Simulation summary

compound	case	theory	remark	average bond length around Te [angstrom]	smallest first-neighbour distance around tellurium [angstrom]	max. Te NN distance [angstrom]	displacement of the Te atom from its ideal lattice site [angstrom]	mean nearest-neighbour distance at the substitution site in the pristine host [angstrom]
InAlP2 (P-4m2) with Te on 3.12% of the P sites (6.8×10²⁰ cm⁻³)	ordered alloy, periodic array of neutral dopants, at the undoped r2SCAN lattice, site symmetry mm2	DFT-r2SCAN	not checked against measurements	2.759	2.684	2.834	0.04	2.463